Computed values

| crystal | symmetry | system | theory | result |
|---|---|---|---|---|
| Mn₃SiC | #140 | - | PBEsol+DMFT | largest long-lived d-shell local moment in the paramagnetic state 0.795 μB; instantaneous d-shell moment (maximum over sites) 2.071 μB; quasi-particle mass in units of the bare band mass 2.165 |
| K₂IrF₆ | #164 | neutral H in an interstitial position, 27-atom host supercell | r2SCAN+D3(BJ) | total spin moment ms of the cell 2 μB; max. atomic spin moment ms 0.521 μB |